Within r²SCAN+rVV10, a surface O atom (bonded to 3 Ru, and to Ga of the adsorbate; level with the adsorbate-free surface's top heavy atom) beside intact adsorbed GaEt3 on (2×2)-O/Ru(0001) (0.25 ML, hcp hollow) (coverage 0.99 per nm²) (remark: at best metastable, as a reacted form is lower) is found to have a bond length O-Ru of 2.04 Å and a bond length O-Ga (to the adsorbate) of 2.06 Å.
An O atom (in O3Ru; bonded to Ru, and to Pt of the surface; one of 2 alike) of the adsorbed product of the step RuO4 → RuO3* + O* on bare (111)-oriented platinum surface (coverage 0.94 per nm²) was studied in r²SCAN+rVV10 (remark: the program warned about the relaxation's electronic state; the product may have lower forms), where its bond length O-Ru equals 1.78 Å, its bond length O-Pt (to the surface) equals 2.02 Å and its height above the adsorbate-free surface's top heavy atom equals 2.1 Å.